Calculated properties

1. TiTa2Al9 [Fmmm, orthorhombic]: PBEsol mean atomic volume 16 A^3/atom